Calculated properties

Bi4Se3O4 (Amm2), -1.2% biaxial strain in the (010) plane by HSE06 -> longest O bond length in the first coordination shell 2.430 Å, strain perpendicular to the (010) plane 0.921 %
BiGaO3 (bismuth gallium oxide) (Cm), at 9 GPa by r2SCAN -> longest O bond length in the first coordination shell 1.931 Å, relative volume change -8.285 %